Simulation summary

Hf2Mn3Al (P63/mmc) by r2SCAN -> free-carrier plasma frequency 2.02 eV, root-mean-square Fermi velocity 2.11 ×10⁵ m/s, interconnect figure of merit ρλ 26.8 ×10⁻¹⁶ Ω m², minimum plasma energy ħω_p 2.00 eV, highest plasma frequency ωp in any direction 2.07 eV, best-axis ρλ 24.1 ×10⁻¹⁶ Ω m²